r2SCAN+rVV10 run on orthorhombic SrBi2Ta2O9 (110) on orthorhombic PdF4 (110) finished: W_sep = 1.43 J/m2, minimum interfacial distance = 1.90 angstrom, interfacial dipole energy = -2.72 eV
r2SCAN+rVV10 run on Rh (111)/YVO4 (110) (zircon type) (remark: this method failed a lab check: a work of adhesion's change between two substrates) finished: W_sep = 1.04 J/m2, work of adhesion (capped at twice the metal surface energy) = 1.04 J/m2, Young–Dupré contact angle = 128 °
r2SCAN+rVV10 run on cubic LaZn (111) on rhombohedral InF3 (0001) (remark: this method failed a lab check: work of separation) finished: W_sep = 3.00 J/m2
r2SCAN+rVV10 run on monoclinic As2Te3 (100) on monoclinic Bi2In4S9 (101) finished: W_sep = 0.39 J/m2, minimum interfacial distance = 3.35 angstrom, interfacial dipole energy = 0.06 eV
r2SCAN+rVV10 run on Pm-3m TbMg(100) on I-42m Cu2CdGeTe4(001) (remark: this method failed a lab check: work of separation) finished: W_sep = 2.93 J/m2
r2SCAN+rVV10 run on La (111)/Ti5Si3 (10−10) (Mn5Si3 type) finished: W_sep = 2.70 J/m2, work of adhesion (capped at twice the metal surface energy) = 1.70 J/m2, Young–Dupré contact angle = 0 °, film–substrate separation = 2.30 angstrom
r2SCAN+rVV10 run on tetragonal Ni3P (110) on cubic PdAs2 (100) finished: W_sep = 1.92 J/m2, minimum interfacial distance = 2.24 angstrom, work function of the film minus that of the substrate = -0.23 eV
r2SCAN+rVV10 run on monoclinic NbSb2 (20-1) on hexagonal Ti (10-10) finished: W_sep = 3.30 J/m2, minimum interfacial distance = 2.70 angstrom, work function of the film minus that of the substrate = 0.85 eV
r2SCAN+rVV10 run on Cu (111)/Si3N4 (0001) (α-silicon nitride structure) (remark: this method failed its lab check) finished: W_sep = 1.82 J/m2, work of adhesion (capped at twice the metal surface energy) = 1.82 J/m2, Young–Dupré contact angle = 91 °
r2SCAN+rVV10 run on Pnma PtGe(001) on Pm-3n Nb3Sn(100) finished: W_sep = 3.39 J/m2, minimum interfacial distance = 2.57 angstrom, work function of the film minus that of the substrate = 1.11 eV
r2SCAN+rVV10 run on Pbca ZnAs(010) on P42/mnm MgF2(100) finished: W_sep = 0.58 J/m2, minimum interfacial distance = 2.08 angstrom, interfacial dipole energy = -0.32 eV
r2SCAN+rVV10 run on orthorhombic AlGaN2 (100) [wurtzite (11-20)] on monoclinic GdTaO4 (001) finished: W_sep = 3.13 J/m2, minimum interfacial distance = 1.78 angstrom, interfacial dipole energy = -0.58 eV